Computed values

| formula | space group | system | functional | result | measured |
|---|---|---|---|---|---|
| monoclinic barium metatantalate (BaTa$_2$O$_6$) | C2/m, #12 | - | HSE | calculated largest energy gap near the Fermi level 5.623 eV; calculated occupied-unoccupied gap 5.623 eV | BaTa2O6 (orthorhombic): band gap = 4.1 eV |
| ZnB₂C₈N₈ | - | sheet | HSE | calculated largest energy gap near the Fermi level 6.902 eV; calculated occupied-unoccupied gap 6.902 eV | - |
| triclinic Ga$_2$PSb | P1, #1 | cadmium substitutional on gallium (site 4 of 6), 1 out of 12 | HSE | calculated largest energy gap near the Fermi level 0.481 eV; calculated occupied-unoccupied gap 0.000 eV | - |
| HgZn3Se4 | Pmn21 | Cd substituting for Zn (site 2 of 2), 16.7% Cd | DFT-LDA | calculated largest energy gap near the Fermi level 0.462 eV; calculated occupied-unoccupied gap 0.462 eV | - |
| hexagonal C3S (Ca$_3$SiO$_5$) | P6$_3$mc, #186 | aluminum substitutional on silicon, 1 out of 4 | HSE | calculated largest energy gap near the Fermi level 4.040 eV; calculated occupied-unoccupied gap 0.000 eV | - |
| In2Al3As2Sb3 | Cm | Si substituting for As (next to 1 Al and 3 In), 1 in 6 | HSE | calculated largest energy gap near the Fermi level 0.953 eV; calculated occupied-unoccupied gap 0.000 eV | - |
| tetragonal FeBa$_2$Ge$_2$O$_7$ | P$\bar{4}$2$_1$m, #113 | gallium substitutional on germanium, 1 out of 8 | HSE | calculated largest energy gap near the Fermi level 1.665 eV; calculated occupied-unoccupied gap 0.125 eV; M$_{tot}$ per cell 17 μB; largest local magnetic moment (spin contribution) 3.759 μB | - |
| MgBeSi2P4 | I-4 | Cd substituting for Mg, 1 in 4 | HSE | calculated largest energy gap near the Fermi level 1.992 eV; calculated occupied-unoccupied gap 1.992 eV | - |